First-principles data

crystal, space group, case, method, Seebeck coefficient at 900 K (doping 1e+18 per cm³) [μV/K], Seebeck coefficient at 900 K (doping 1e+19 per cm³) [μV/K], Seebeck coefficient at 900 K (doping 1e+20 per cm³) [μV/K]
YBiO4, C2/c, electrons, HSE06 + SOC, -520, -324, -147